Simulation summary

We ran HSE06 on r²SCAN geometries on a Zn atom (bonded to 4 O; 3.96 Å from the defect) at interstitial H (charge +1; as a hydroxyl; nearest metals Ga at 2.5 Å, Zn at 2.5 Å, Ga at 2.7 Å, Ga at 3.4 Å and In at 3.4 Å) in amorphous InGaZnO₄ quenched at 270 K/ps (remark: such values missed their lab check; a learned potential made the glass) and found that its C_Q(⁶⁷Zn) is -17.9 MHz.